amorphous SiO2 with 4.1 F per nm², etch step (*O)2SiF2 + HF(g) + NH3(g) → (*O)SiF3 + *OH + NH3(g) (HF breaking the Si-O back bond, with NH3 as the proton's relay), at the Si that starts bonded to F at 1.56, F at 1.58, O at 1.60 and O at 1.61 Å, whose 1.61 Å bond breaks, 1.45 nm² cell | HSE06-D3(BJ)//r2SCAN+rVV10 with a CCSD(T) cluster correction (remark: r2SCAN+rVV10 missed its lab check on barriers; a barrierless path may exist; a higher saddle may lie on the way; one patch of a glass that a learned potential made; one site of one small amorphous model; the saddle covers only a later part of the step; the surface is metastable, as it has a lower form) | transition-state energy minus the sum of the isolated reactant energies -0.81 eV
Ru (0001), bare, reaction [C2F3O2]* + Hf(NMe2)4 → NMe2* + [C2F3O2]Hf(NMe2)3* (Hf(NMe2)4 = tetrakis(dimethylamido)hafnium) at a full inhibitor layer of CF3COOH (bound by CF3COOH → C2O2F3* + ½ H2; 6.3 per nm²), cell footprint 1.57 nm² | r2SCAN+rVV10 (remark: not checked against measurements; from a constrained structure, not a true saddle; its electronic state is in doubt) | transition-state level, with the zero of energy at the separated reactants 4.78 eV
Al2O3 glass, reaction Al-O + CH3OH → Al-OCH3 + H-O of one molecule with one Al-O bond, for one 2.08 Å Al–O bond chosen for its low-energy transition state, attacked Al coordinated by 5 O, leaving O by 3 Al, Al–O–Al angles 88° and 125° to that bond | PBE0-D3(BJ) on r2SCAN+rVV10 geometries (remark: barely checked against measurements; a learned potential made the glass; other bonds change too; probably about 0.2 eV too low, to judge by coupled cluster on molecules; the search is unsure in glasses with a metal; the attacked bond doesn't fully break; a higher saddle may lie on the way) | transition state energy E_TS (referenced to the free gas and pristine glass) 1.03 eV
a-HfO2 (6.7 OH/nm²), reaction O-H* + HfCp(NMe2)3 → O-Hf(C5H5)(NMe2)2* + HNMe2 (HfCp(NMe2)3 = (cyclopentadienyl)tris(dimethylamido)hafnium) at a full inhibitor layer of acetylacetone (enol) (bound by Hacac + OH* → C5H7O2* + H2O; 3.3 per nm²), cell footprint 1.19 nm² | HSE06-D3(BJ)//r2SCAN+rVV10 (remark: not checked against measurements; a higher saddle may lie on the way; a surface atom is drawn up, over an unknown barrier; an unconfirmed saddle; one patch of a glass that a learned potential made) | transition-state level, with the zero of energy at the separated reactants 1.63 eV | reaction barrier from the adsorbed state 2.41 eV | change in transition-state energy on inhibition, inhibited minus uninhibited, most favourable site on each surface 3.38 eV
W (110), bare, reaction Mo(PhEt)2 → C16H19Mo* + H* (by C-H scission; Mo(PhEt)2 = bis(ethylbenzene)molybdenum) at a full inhibitor layer of butanethiol (bound by BuSH → C4H9* + S* + ½ H2; 2.7 per nm²), less one molecule per cell,, cell footprint 1.48 nm² | r2SCAN+rVV10 (remark: not checked against measurements; a structure isn't fully relaxed) | transition-state level, with the zero of energy at the separated reactants -0.83 eV | change in transition-state energy on inhibition, inhibited minus uninhibited, most favourable site on each surface 3.07 eV | ΔE_r for forming the adsorbed products from the non-interacting reactants -1.85 eV
amorphous Si3N4 with 4.3 NH2 and 4.3 NH per nm², reaction N-[C4H8O]* + Hf(NMe2)4 → N-Hf(NMe2)3* + [C4H8O]NMe2* (Hf(NMe2)4 = tetrakis(dimethylamido)hafnium) at a full inhibitor layer of butanal (bound by butanal → C4H8O*; 0.9 per nm²), 1.16 nm² cell | HSE06-D3(BJ)//r2SCAN+rVV10 (remark: not checked against measurements; its edge-sharing tetrahedra may be unusually reactive; one patch of a glass that a learned potential made; the slab has a lower form) | transition-state level, with the zero of energy at the separated reactants 1.40 eV | reaction barrier from the adsorbed state 2.61 eV | ΔE_r for forming the adsorbed products from the non-interacting reactants -0.33 eV